Computed values

NH on Ru(0001)-(1×1)-H with H in fcc hollow sites, coverage 0.99 per nm², intact by rev-vdW-DF2 (remark: at best metastable, as a reacted form is lower in r2SCAN+rVV10; a bond of the surface opens) => closest bonding distance of adsorbate N to surface Ru 2.00 Å